## rhombohedral CaInSbSe (R3m, No. 160)
rMS-RPBEl results
volume: 37.2 Å³ per atom

## monoclinic Fe2PdNi6 (C2/m, No. 12)
SevenNet-0 (machine-learned potential) results
volume: 11.5 Å³ per atom

## orthorhombic Ag4Sn2BiSb (F222, No. 22)
DFT-PBEsol results
volume: 23.3 Å³ per atom

## trigonal Pb3Zn3SeTe5 (P3m1, No. 156)
DFT (LDA) results
volume: 33.6 Å³ per atom